Calculated properties

* cubic TlSc₃B (space group Pm3̄m, no. 221), at 6 gigapascals: r²SCAN+rVV10 density of states within about 0.2 eV of the Fermi level 0.817 states/eV per atom
* hexagonal CoSe (space group P6₃/mmc, no. 194), -3.6% uniaxial deformation along [0001], cell otherwise fixed: r2SCAN density of states within about 0.2 eV of the Fermi level 0.775 states/eV per atom, energy relative to the unstrained cell 11.88 meV/atom, uniaxial stress, positive in tension -7.787 GPa
* trigonal Mo₃ZrN₄ (space group P3̄m1, no. 164), at 6 gigapascals: LDA density of states within about 0.2 eV of the Fermi level 0.377 states/eV per atom
* rhombohedral GaCu₂Sr (space group R3̄m, no. 166), -0.5% uniaxial deformation along [0001]: WC density of states within about 0.2 eV of the Fermi level 0.482 states/eV per atom, mean Fermi velocity 6.270 10⁵ m/s
* Pd4GeSi (space group P-6m2), at 3 GPa: PBEsol density of states within about 0.2 eV of the Fermi level 0.500 states/eV per atom
* tetragonal MoFeCa₂Sb₄ (space group P4̄m2, no. 115), at 6 gigapascals: PBE density of states within about 0.2 eV of the Fermi level 0.508 states/eV per atom, spin polarisation near the Fermi level -9.31 %, largest spin moment on one atom 2.291 μB
* trigonal ZrAlN₂ (space group P3̄m1, no. 164), at the lattice parameters of AlMoN₂: LDA density of states within about 0.2 eV of the Fermi level 0.206 states/eV per atom, mean Fermi velocity 7.857 10⁵ m/s
* rhombohedral ordered InAs₀.₅Sb₀.₅ (space group R3̄m, no. 166), +2% (101̄0) biaxial strain: PBE density of states within about 0.2 eV of the Fermi level 0.545 states/eV per atom, energy relative to the unstrained cell 4.771 meV/atom, mean in-plane stress, positive in tension 1.374 GPa
* tetragonal NbTiSr₂O₆ (space group I4/m, no. 87): AM05 density of states within about 0.2 eV of the Fermi level 0.205 states/eV per atom
* monoclinic CuNiLi₂O₄ (space group P2/m, no. 10): r2SCAN density of states within about 0.2 eV of the Fermi level 0.141 states/eV per atom
* orthorhombic Pt₃Ta (space group Pmmn, no. 59), -3% (001) biaxial strain: PBEsol density of states within about 0.2 eV of the Fermi level 0.563 states/eV per atom, energy relative to the unstrained cell 46.07 meV/atom, mean in-plane stress, positive in tension -16.46 GPa
* CoNiB2 (space group P21/m), -2.4% uniaxial strain along [001]: r2SCAN (remark: doubtful: the average over energy may be far from the value at the Fermi level itself, and can even change the other way) density of states within about 0.2 eV of the Fermi level 0.426 states/eV per atom
* Ni3Sb (space group Pm-3m): LDA density of states within about 0.2 eV of the Fermi level 0.872 states/eV per atom, mean Fermi velocity 2.639 10⁵ m/s
* C54-TiSi₂, +1% (001) biaxial strain: WC density of states within about 0.2 eV of the Fermi level 0.372 states/eV per atom
* WNbCN (space group R3m): LDA (VWN) density of states within about 0.2 eV of the Fermi level 0.367 states/eV per atom, mean Fermi velocity 6.038 10⁵ m/s
* hexagonal Al₂SnSiO₆ (space group P6̄m2, no. 187), at 3 gigapascals: r2SCAN density of states within about 0.2 eV of the Fermi level 0.210 states/eV per atom